{"formula": "diamond cubic Si", "sg": "Fd-3m", "case": "Zn on Si's site, charge 0, spin 1, about C3v symmetry, nucleus: Si with 4 Si at 2.33 to 2.36 Å, 3.95 Å from the atom with the most spin, mean of 3 alike", "xc": "HSE", "remark": "the ground state is unsure; sensitive to the k-mesh; the isotropic part lacks core polarization", "weakest principal silicon-29 hyperfine coupling [MHz]": 1.85, "²⁹Si hyperfine parameter A2 (principal values ordered by magnitude) [MHz]": 3.65, "²⁹Si A-tensor eigenvalue of greatest magnitude [MHz]": 4.50}